First-principles data

[Stillinger-Weber (force field)] Cd3Zn2S2Se3 [R3m, #160]: elastic stiffness coefficient c44 = 29.07 GPa, Voigt-Reuss-Hill Poisson ratio ν_VRH = 0.283, longitudinal wave velocity of the polycrystalline aggregate = 4.601 km s⁻¹, transverse sound velocity vt of the polycrystalline aggregate = 2.533 km s⁻¹, Debye temperature ΘD from the average sound velocity = 290.1 K